Computed values

We ran GLLB-SC on Hf2ZrSe6 (C2/m) and found that its calculated band gap is 0.78 eV.
When Ag2VAlO4 (P-3m1) is calculated with DFT-PBE, the lattice constant a is 2.937 Å and the lattice constant c is 12.69 Å.
We ran DFT-PBEsol on a neutral Ru vacancy (VRu) in CsCl-type RuSi (Pm-3m) (32-atom cell, Ru-rich) and found that its defect formation energy is 2.23 eV.
We ran revPBE+D3(BJ) on a (110) slab of rocksalt SrS (Fm-3m) (16.9 Å film) and found that its electron affinity is 1.89 eV.